Calculated properties

Q: What does PBEsol give for Al_Ge (next to 3 Ge and 1 Si) in Ge2Si (C2/m) (biaxially strained by +0.5% in the (001) plane ({311} in cubic notation), substituted fraction 1/24)?
A: The calculated max. energy gap near EF is 0.362 eV and the calculated HOMO-LUMO energy gap ΔEHL is 0.000 eV.